First-principles data

## α-quartz GeO2 (P3121)
HSEsol results
calculated energy band gap: 5.00 eV
measured: band gap 6.6 eV (hexagonal, quartz type)

## fluorite-type PtGa2 (Fm-3m), +1.6% biaxial strain in the (001) plane
DFT-PBE results
mass density: 10.15 g/cm3
nearest-neighbor distance averaged over all atoms: 2.610 angstrom
minimum first-shell coordination distance d_min of Pt: 2.610 angstrom
maximum distance from Pt to its first-shell neighbors: 2.610 angstrom
strain perpendicular to the (001) plane: -2.284 %

## Be3MgS3Se (R3m)
DFT-PBEsol results
formation enthalpy: -1.00 eV per atom

## Al2AsSb (R3m), +1.6% biaxial strain in the (10-10) plane
DFT-PBEsol results
elastic strain energy: 4.834 meV/atom
mean in-plane stress (negative in compression): 1.862 GPa

## CuBS2 (I-42d)
DFT (LDA) results
volume: 13.5 Å³ per atom

## monoclinic HfTi3O8 (C2/m, No. 12)
HSE03 results
calculated minimum direct band gap: 3.182 eV

## orthorhombic Cd3CoS4 (Amm2, No. 38)
DFT-PBE results
magnetic moment: 0.38 μB/atom

## monoclinic Ni4SiGe3 (Pm, No. 6), +2% uniaxial deformation along [001]
DFT-PBEsol results
volume: 12.9 Å³ per atom

## NaMnH3 (Pm-3m)
SevenNet-0 (machine-learned potential) results
remark: not the ground state
volume: 9.1 Å³ per atom

## orthorhombic Fe2RhCo (Cmmm, No. 65), (100) biaxial strain, ε∥ = +1.5%, ε⊥ = 0
DFT-PBEsol results
nearest-neighbor distance averaged over all atoms: 2.494 angstrom
minimum first-shell coordination distance d_min of Rh: 2.550 angstrom
maximum distance from Rh to its first-shell neighbors: 2.920 angstrom

## orthorhombic CoPd3Fe2 (Amm2, No. 38)
DFT-PBE results
magnetic moment: 1.45 μB/atom

## KNaNiF4 (Fmm2)
DFT-r2SCAN results
electron band mass: 5.28 m_0

## orthorhombic MgMnF4 (Cmmm, No. 65)
DFT-PBEsol results
mass density: 3.592 g/cm3
nearest-neighbor distance averaged over all atoms: 2.014 angstrom
lattice parameter a: 6.736 angstrom
cell length b: 6.745 angstrom
unit-cell edge length c: 3.159 angstrom
average distance from the Mn site to its 6 nearest neighbors: 2.105 angstrom

## Ca3Al2N4 (C2/c), -1% uniaxial strain along [001]
DFT-PBE results
elastic strain energy: 0.635 meV/atom
applied uniaxial stress (σ > 0 for tension): -1.429 GPa

## SiGeN2O (P21), +1% biaxial strain in the (100) plane
DFT-PBE results
electron band mass: 0.42 m_0

## monoclinic VBrCl (Cm, No. 8), -0.5% uniaxial deformation along [100]
PBE+D3(BJ) results
volume: 22.2 Å³ per atom

## CuAu-ordered GaAlN2, -3% uniaxial deformation along [001]
revPBE+D3(BJ) results
min. optical phonon freq. at Γ (imag. as negative): 203.7 cm-1

## hexagonal AuNiO2 (P6_3/mmc, No. 194), -1.5% uniaxial deformation along [1-100]
MACE-MPA-0 (machine-learned potential) results
elastic strain energy: 0.864 meV/atom
applied uniaxial stress (σ > 0 for tension): -1.574 GPa

## alpha-berlinite (AlPO4)
MACE-MPA-0+D3(BJ) (machine-learned potential) results
formation enthalpy: -2.84 eV per atom
measured: formation enthalpy -1734 kJ/mol (hexagonal, 298.15 K)

## triclinic RbAgIn2Br8 (P-1, No. 2)
GLLB-SC results
electron band mass: 0.42 m_0

## tetragonal Mo4Ag (I4/mmm, No. 139)
SevenNet-l3i5 (machine-learned potential) results
formation enthalpy: 0.26 eV per atom

## monoclinic Al6Ga2P7N (Cm, No. 8)
GFN1-xTB (tight binding) results
volume: 20.5 Å³ per atom

## tetragonal ZrVN2 (P4/mmm, No. 123)
AM05 results
remark: doubtful
magnetic moment: 0.12 μB/atom

## In3PAsSb (Imm2)
MACE-MPA-0 (machine-learned potential) results
formation enthalpy: -0.18 eV per atom